Computed values

compound & space group & system & method & remark & result \\
\hline
CaAu4Cd2 & I4/mmm, no. 139 & (100) slab, 3.5 Å slab & r2SCAN & - & mean nearest-neighbour distance 2.824 Å; height difference between the highest and lowest nuclei in the film 2.743 Å; separation of the closest pair of atoms 2.719 Å \\
Zr2Pt2Ga & C2/c, no. 15 & (100) slab, 8.8 Å slab & LDA & doubtful: it includes the strain energy of another functional's geometry & surface energy 2.4 J m-2 \\
C14 Be2Re & - & (10-10) slab, 11.3 Å slab & PBEsol+SOC & - & work function φ 4.7 eV \\
U2TlSe6 & Immm, no. 71 & - & PBEsol+SOC & - & net magnetization 0.3 μB/atom \\
Al2Si2O7 & - & (010) slab, thickness: approx. 12 Å, indexing: ordered cell, substitution: In for outermost Al & r2SCAN & - & ionization energy 6.4 eV \\
Ba2SiTeS3 & Cc, no. 9 & - & r2SCAN & - & mean shortest distance from S to any other atom 2.129 Å; mean shortest distance from Te to any other atom 2.532 Å \\
Ga5Al3As2Sb6 & Pm & neutral Ga-on-Sb antisite (site 6 of 6), 32-atom cell & HSE06 & - & calculated E_gap (HOMO-LUMO) 0.000 eV \\
Cr2As & P4/nmm, no. 129 & (001) slab, 12.4 Å slab & TASK & - & net magnetization 1.6 μB/atom \\
Pt3TeSe2S3 & Cm, no. 8 & - & r2SCAN+D3(BJ) & - & avg. distance from S to its 3 NNs 2.424 Å; avg. distance from Se to its 3 NNs 2.508 Å \\
ordered In0.25Ga0.75As & P3m1, no. 156 & neutral V_Ga center (site 2 of 3), 32-site supercell, all Δμ = 0 relative to the elemental phases & HSE06 & doubtful: it includes the strain energy of another functional's geometry & defect formation energy 4.2 eV \\
Cu2AlBSe4 & I-4, no. 82 & (100) slab, 8.1 Å slab & PBEsol & doubtful: the cells may differ in a second way, such as a distortion that only some of them made, so their differences needn't come from the stated change & ionization energy 5.4 eV \\
alpha-GaF3 & - & (10-10) slab, 5.8 Å slab & HISS & - & ionization energy 12.5 eV \\